We ran r2SCANh on CuTi15O32 (C2/m, no. 12) and found that its volume is 10 Å3/atom. When BaPbTe2 (R-3m, no. 166) is calculated with HSEsol, the theoretical smallest direct gap is 2.16 eV, the ρ is 6.59 g/cm³ and the E_hull (compound itself excluded from the hull) is 35 meV/atom. When a (20-23)-oriented surface of YPt2B (P6222, no. 180) is calculated with r2SCAN, the E_surf is 1.9 J m⁻². We ran PBEsol on Sr5Sc2Nb3Te5 (I4/mmm, no. 139) and found that its shear modulus of elasticity is 22 GPa and its Young's modulus is 57 GPa. When Sc3TaC3 (R3m, no. 160) is calculated with r2SCAN+rVV10 (remark: the magnetic order is undecided), the maximum local moment m_max is 0.08 μ_B, the magnetic polarization J is 0.05 T and the magnitude of the spin polarisation P at the Fermi energy is 29 %. When a (100)-oriented surface of La5Zn3P3O5Br2 (P4/nmm, no. 129) is calculated with r2SCAN+rVV10, the E_surf is 1.1 J m⁻². When the (110) surface of Tb3Pd3Ga8 (Cmcm) is calculated with r2SCAN, the WF is 4.0 eV. When a (02-21)-oriented surface of KPb12MoS14 (R-3, no. 148) is calculated with r2SCAN+rVV10, the E_surf is 0.5 J m⁻².